Simulation summary

At the r²SCAN level, UReB4 (space group Cmmm, No. 65) shows a magnetic moment per atom of 0.00 μ_B/atom. According to r²SCAN+rVV10, Lu4TaNb3O16 (space group P2) has a magnetic moment per atom of 0.00 μ_B/atom. At the r²SCAN+rVV10 level, Hg2P2Se6 (space group C2/c, No. 15) shows a magnetic moment per atom of 0.00 μ_B/atom. At the r²SCAN level, Sr2GaSbO6 (space group R-3, No. 148) shows a magnetic moment per atom of 0.00 μ_B/atom.